Simulation summary

Cr3Co7 (space group C2/m) by MACE-MPA-0 (machine-learned potential) => K0 201 GPa
tetragonal Ba4Sn (space group I4/m, tetragonal) by HSE06 => K0 11 GPa
trigonal BaHfO8Sb2 (space group P-3m1, trigonal) by PBEsol => K0 62 GPa
cubic AgMg2Ni (space group Fm-3m, cubic) by r²SCAN => K0 82 GPa